formula, symmetry, case, theory, remark, result
Ba3TiFe2O9, P-3m1, "neutral Li_i center, supercell of 30 atoms", PBEsol, "doubtful: the moment doesn't fit the electron count, so bands are partly filled on this k-mesh", total spin magnetic moment of the cell 14.85 μ_B; maximum atom-resolved spin moment 3.105 μ_B
Ba2YInSe5, P2_1, "As_Se center (next to 1 Y), substitution level 1/20", r2SCAN+D3(BJ)-ATM, -, total spin magnetic moment of the cell 1 μ_B; maximum atom-resolved spin moment 0.485 μ_B
Sb2Se2Te, R3m, "Re substituting for Sb (next to 6 Se), 25% Re", r2SCAN, doubtful, total spin magnetic moment of the cell 0.167 μ_B; maximum atom-resolved spin moment 0.135 μ_B
AlICl6, P21, "Te substituting for I, 1 in 6", r2SCAN+D3(BJ), -, total spin magnetic moment of the cell 1 μ_B; maximum atom-resolved spin moment 0.330 μ_B
Mg3S2Se, Immm, "P_S center, substitution level 1/18", LDA, -, total spin magnetic moment of the cell 1 μ_B; maximum atom-resolved spin moment 0.465 μ_B
ZnSiO3, R3m, "N substituting for O (site 1 of 3), 4.76% N", vdW-DF2, -, total spin magnetic moment of the cell 1 μ_B; maximum atom-resolved spin moment 0.512 μ_B
In3GaP2As2, P-4m2, "Pb substituting for In (site 3 of 3), 1 in 12", r2SCAN, doubtful, total spin magnetic moment of the cell 0.250 μ_B; maximum atom-resolved spin moment 0.036 μ_B
BeCd3O4, Pmn2_1, "Cu_Cd center (site 2 of 2), substitution level 1/12", optB88-vdW+U, -, total spin magnetic moment of the cell 1 μ_B; maximum atom-resolved spin moment 0.667 μ_B
CsMnO6At, P312, "neutral O vacancy, 27-atom cell", BEEF-vdW, -, total spin magnetic moment of the cell 6.999 μ_B; maximum atom-resolved spin moment 2.589 μ_B
ordered InSe0.75S0.25, P6_3mc, "As_Se center (site 3 of 3), substitution level 1/18", B3LYP, doubtful, total spin magnetic moment of the cell 1 μ_B
Li2BaMnV2O8, P-3, "neutral Li_i center, supercell of 42 atoms", r2SCAN, -, total spin magnetic moment of the cell 16 μ_B; maximum atom-resolved spin moment 4.270 μ_B
Y3Sc4N7, Immm, "neutral V_Y center (site 2 of 2), supercell of 28 atoms", rSCAN, "doubtful: the moment doesn't fit the electron count, so bands are partly filled on this k-mesh", total spin magnetic moment of the cell 2.366 μ_B; maximum atom-resolved spin moment 0.363 μ_B
rock-salt CaO, Fm-3m, "Te substituting for Ca, 1 in 16", PBEsol, "doubtful: the run may have ended in a false, metastable or unconverged electronic or spin state", total spin magnetic moment of the cell 2 μ_B; maximum atom-resolved spin moment 0.492 μ_B
monoclinic indium vanadate, C2/m, "Cd_In center (site 1 of 2), substitution level 1/4", revTPSS, -, total spin magnetic moment of the cell 1.001 μ_B; maximum atom-resolved spin moment 0.340 μ_B
2H-barium nickelate, P6_3/mmc, "Cu_Ni center, substitution level 1/6", PBEsol+SOC, -, total spin magnetic moment of the cell 1.001 μ_B; maximum atom-resolved spin moment 0.370 μ_B; largest single-atom μ_orb (magnitude) 0.021 μ_B
Cu2CrGaO4, C2/m, "Zn substituting for Cu, 1 in 8", r2SCAN+rVV10, -, total spin magnetic moment of the cell 1 μ_B; maximum atom-resolved spin moment 2.568 μ_B
ordered Ge0.2Si0.8O2, Cm, "F_O center (site 3 of 7), substitution level 1/20", PBEsol, -, total spin magnetic moment of the cell 1 μ_B; maximum atom-resolved spin moment 0.173 μ_B
clinopyroxene magnesium metagermanate, C2/c, "Ag_Mg center (site 1 of 2), substitution level 1/8", LDA, -, total spin magnetic moment of the cell 1 μ_B; maximum atom-resolved spin moment 0.445 μ_B
Sn3Br2I4, P-3m1, "neutral Li_i center, supercell of 36 atoms", PBEsol, "doubtful: the moment doesn't fit the electron count, so bands are partly filled on this k-mesh", total spin magnetic moment of the cell 0.521 μ_B; maximum atom-resolved spin moment 0.142 μ_B
Mg2ZrO4, C2/m, "neutral V_Zr center, supercell of 42 atoms", WC, -, total spin magnetic moment of the cell 4 μ_B; maximum atom-resolved spin moment 0.774 μ_B
ZrS2I2, C2/m, "neutral I_S center (site 1 of 2), supercell of 30 atoms", HLE16, -, total spin magnetic moment of the cell 1 μ_B; maximum atom-resolved spin moment 0.467 μ_B
Ba3HfSn2O9, P-3m1, "In_Sn center, substitution level 1/6", LDA, doubtful, total spin magnetic moment of the cell 0.002 μ_B; maximum atom-resolved spin moment 0.000 μ_B
LaYO2, R-3m, "Ti substituting for Y, 1 in 7", PBEsol, doubtful, total spin magnetic moment of the cell 1 μ_B
Sb4Te3, C2/m, "Mn_Sb center (site 4 of 4), substitution level 1/24", MS-B86bl, "doubtful: the moment doesn't fit the electron count, so bands are partly filled on this k-mesh", total spin magnetic moment of the cell 4.228 μ_B; maximum atom-resolved spin moment 4.274 μ_B
ordered In0.25Al0.75P0.5As0.5, P3m1, "Se_P center (next to 1 Al and 3 In), substitution level 1/18", LDA, "doubtful: the moment doesn't fit the electron count, so bands are partly filled on this k-mesh", total spin magnetic moment of the cell 0.540 μ_B; maximum atom-resolved spin moment 0.007 μ_B
Al3NP2, P6_3mc, "neutral V_Al center (next to 1 N), supercell of 48 atoms", r2SCAN+D3(BJ)-ATM, "doubtful: the moment doesn't fit the electron count, so bands are partly filled on this k-mesh", total spin magnetic moment of the cell 1.213 μ_B; maximum atom-resolved spin moment 0.723 μ_B
YSc2N3, Pmmn, "C_N center (next to 4 Sc and 2 Y), 8.33% C substitution", optPBE-vdW, doubtful, total spin magnetic moment of the cell 0.266 μ_B; maximum atom-resolved spin moment 0.061 μ_B
H6AsNO4, I-42d, "W substituting for As, 1 in 4", LDA, "doubtful: a missing or small moment may come from starting with too little spin, or none", total spin magnetic moment of the cell 0.002 μ_B
In3GaAl2P6, Pm, "neutral V_Al center (site 2 of 2), supercell of 24 atoms", r2SCAN, "doubtful: the moment doesn't fit the electron count, so bands are partly filled on this k-mesh", total spin magnetic moment of the cell 1.277 μ_B; maximum atom-resolved spin moment 0.317 μ_B
rubidium hexachlorotellurate, I4/m, "In_Te center, substitution level 1/4", r2SCAN, "doubtful: the moment doesn't fit the electron count, so bands are partly filled on this k-mesh", total spin magnetic moment of the cell 0.747 μ_B; maximum atom-resolved spin moment 0.046 μ_B
FeCo3Al2, P4/mmm, "Ir substituting for Co (8-fold site), 1 in 12", AM05, -, total spin magnetic moment of the cell 20.34 μ_B; maximum atom-resolved spin moment 2.767 μ_B
In7PAs4Sb2, R3m, "neutral V_In center (site 3 of 7), supercell of 42 atoms", PBEsol, doubtful: it relaxed to a cell whose proportions differ from the given one's by over 8%, total spin magnetic moment of the cell 0.111 μ_B; maximum atom-resolved spin moment 0.010 μ_B